First-principles data

| Crystal | Symmetry | Case | Method | Remark | Initial-state S 2p core-level binding-energy shift relative to the perfect crystal, averaged over 3 atoms 3.8 Å from the defect center [eV] | Initial-state Zn 2p core-level shift ΔE_B with respect to the perfect crystal for the atom at 3.8 Å from the defect centre [eV] | Initial-state Zn 2p core-level binding-energy shift relative to the perfect crystal, averaged over 3 atoms 3.9 Å from the defect center [eV] | Initial-state Zn 2p core-level shift ΔE_B with respect to the perfect crystal for the atom at 4.1 Å from the defect centre [eV] | Initial-state Zn 2p core-level shift ΔE_B with respect to the perfect crystal for the atom at 4.4 Å from the defect centre [eV] | Initial-state Zn 2p core-level binding-energy shift relative to the perfect crystal, averaged over 2 atoms 4.5 Å from the defect center [eV] |
|---|---|---|---|---|---|---|---|---|---|---|
| zinc-blende ZnS | F-43m | point defect S_Zn, in the q = 0 charge state | DFT (r2SCAN) | such values missed their lab check, which had only other elements | 0.05 | 0.19 | 0.19 | -0.05 | -0.27 | -0.30 |